monoclinic GeIr2La2 in C2/c, #15 by DFT-r2SCAN -> interband ε2 (3 eV) 18, interband ε2 (5 eV) 10
monoclinic IrS2SeY4 in P2/m, #10 by DFT-r2SCAN -> bulk modulus 78 GPa